{"formula": "tetragonal SnO2 (P42/mnm) with 6.25% of the Sn atoms replaced by Zr (1.7×10²¹ cm⁻³)", "case": "without spin-orbit coupling, periodic arrangement of neutral dopant atoms, undoped bulk r2SCAN cell dimensions", "xc": "TASK on r2SCAN geometries", "remark": "the same calculation in HSE06 missed its lab check", "theoretical doping-induced change in the separation of the host-like conduction and valence band edges [eV]": 0.286}